monoclinic La$_4$AuBr$_5$ [#12] was studied in PET-OMat-S (machine-learned potential), where its lowest zone-center optical phonon frequency (negative if imaginary) equals 34.46 1/cm.

The (100) surface of BaCaSb [P4/nmm] (9.9 Å film) was studied in HSE06 hybrid DFT, where its electronic density of states near the Fermi level (within about 0.2 eV) equals 0.759 states/eV per atom.